r2SCAN meta-GGA predicts that orthorhombic Nb3CuC (space group Cmcm, #63) has an interband ε2 (0.5 eV) of 51, an interband ε2 (0.75 eV) of 42, an interband ε2 (1 eV) of 34, an interband ε2 (1.25 eV) of 33, an interband ε2 (1.5 eV) of 30 and an interband ε2 (2 eV) of 25.